First-principles data

Q: What does PBEsol+SOC give for CrPt$_6$Cu (Fm$\bar{3}$m) (at p = 6 GPa)?
A: The theoretical bandgap is 0.00 eV.

Q: What does SCAN+rVV10 give for InSH (Pm)?
A: The CBM effective mass is 0.32 m₀.

Q: What does PBEsol+DMFT give for PbFe2ZrO6 (R32)?
A: The maximum long-time d-shell magnetic moment in the paramagnetic phase is 4.672 Bohr magnetons and the largest unscreened (instantaneous) d-shell local moment is 4.702 Bohr magnetons.

Q: What does rev-vdW-DF2 give for Pt4Cu2InGa (I4/mmm)?
A: The density of states N(E) averaged over approximately E$_F$ ± 0.2 eV is 0.237 states/eV per atom.

Task: estimate the SCAN result for Ba2PVN4 (P4mm).
Answer: total magnetic moment per atom 0.13 μ_B/atom

Q: What does HSE06 give for Rb2KI3Br6 (C2/m) (remark: doubtful)?
A: The directionally averaged hole effective mass (harmonic mean) is 1.424 m₀.

Q: What does r2SCAN give for GeSiCSn (I2$_1$2$_1$2$_1$)?
A: The directionally averaged hole effective mass (harmonic mean) is 0.225 m₀.

Task: estimate the r2SCAN result for LuV$_2$ (P6/mmm).
Answer: ΔH$_f$ 0.42 eV per atom